At the HSE06 level, Na2LiCa6N3Se3 (C2/m, #12) (biaxially strained by +3% in the (100) plane, cell otherwise fixed) shows a calculated energy band gap of 1.72 eV.
According to r2SCAN, NbFe2Au8 (C2/m, #12) has a calculated energy band gap of 0.00 eV.